## BiIn2Ni8 (P4/mmm, No. 123), Co_Ni (site 2 of 3), 1 of 32 replaced
r2SCAN meta-GGA results
remark: doubtful
largest spin moment on one atom: 1.836 μB

## InNiLi2(110) surface (F-43m, No. 216), 4.3 Å slab
r2SCAN meta-GGA results
mean distance to the nearest neighbour: 2.541 Å
distance between the film's outermost nuclei: 2.867 Å
shortest distance between two atoms: 2.479 Å